compound	symmetry	method	shortest Hf-Zn distance [Å]	shortest Zn-Zn distance [Å]
HfZn22	Fd-3m	rev-vdW-DF2	2.993	2.491